DFT results

We ran PBEsol on a neutral In vacancy in ordered InSb0.75P0.25 in P-43m, #215 (32-atom cell) (remark: doubtful) and found that its total magnetization of the cell is 0.003 μB and its largest atomic spin magnetic moment is 0.000 μB.
We ran r²SCAN on a vanadium substitutional on Ti in MgTiN2 in Pnma, #62 (12.5% V) and found that its total magnetization of the cell is 1 μB and its largest atomic spin magnetic moment is 0.855 μB.
We ran PBEsol on a neutral S vacancy in RbLaS2 in R-3m, #166 (28-atom cell) (remark: doubtful: the moment doesn't fit the electron count, so bands are partly filled on this k-mesh) and found that its total magnetization of the cell is 1.53 μB and its largest atomic spin magnetic moment is 0.057 μB.
When a Hg substitutional on Ga (site 1 of 4) in In3Ga4AlSe8 in P3m1, #156 (25% Hg) is calculated with LDA (remark: doubtful), the total magnetization of the cell is 0.145 μB and the largest atomic spin magnetic moment is 0.062 μB.
We ran BLYP+D3 on a Hg substitutional on Ga (site 1 of 2) in In3Ga2AlN6 in Cm, #8 (1 in 6) (remark: doubtful: a missing or small moment may come from starting with too little spin, or none) and found that its total magnetization of the cell is 0.000 μB and its largest atomic spin magnetic moment is 0.000 μB.
When a Sb substitutional on S (site 2 of 3) in ordered CdS0.75Te0.25 in P3m1, #156 (1 in 12) is calculated with PBEsol (remark: doubtful: the moment doesn't fit the electron count, so bands are partly filled on this k-mesh), the total magnetization of the cell is 0.558 μB and the largest atomic spin magnetic moment is 0.072 μB.
We ran PBE on a neutral Cd vacancy in MgCdZnO3 in P3m1, #156 (24-atom cell) and found that its total magnetization of the cell is 2 μB and its largest atomic spin magnetic moment is 0.226 μB.
When Si substituting for Al (site 2 of 2) in GaAl2N3 in P3m1 (1 in 8) is calculated with PBEsol (remark: doubtful), the total magnetization of the cell is 0.165 μB and the largest atomic spin magnetic moment is 0.004 μB.